Simulation summary

Within HSE06 on r²SCAN geometries, a Zn atom (bonded to 4 O; 3.87 Å from the defect) at an O vacancy holding one H (charge +1; as H on metal; the missing O was bonded to 2 In and 2 Ga; nearest metals Ga at 1.9 Å, In at 2.2 Å, Ga at 2.6 Å, In at 2.8 Å and In at 3.5 Å) in amorphous phase of InGaZnO₄ (270 K/ps quench) (remark: such values missed their lab check; a learned potential made the glass) is found to have a ⁶⁷Zn quadrupolar coupling constant C_Q of 17.2 MHz.